Task: estimate the rev-vdW-DF2 result for solid Zr(C12H28N2Si2)2 (C12H28N2Si2 has SMILES C[Si](C)(C)[N-]C1CCCCC1[N-][Si](C)(C)C) (molecular crystal, space group P31, 3 formula units per primitive cell).
Answer: Zr-N bond length (avg.) 2.077 Å, smallest intermolecular H–H separation 2.07 Å, shortest intermolecular C···H distance 2.89 Å and smallest intermolecular C–C separation 3.63 Å